## NSc (No. 194), (0001)-plane biaxial strain: -1.5%
PBE results
mean electron effective mass: 0.36 electron masses

## MoSSe (P3m1)
PBE+D3(BJ) results
mean electron effective mass: 0.64 electron masses

## GaInO3 (No. 148)
PBEsol results
mean electron effective mass: 0.18 electron masses

## NbO8Sc2Ta (No. 71)
r²SCAN results
mean electron effective mass: 0.96 electron masses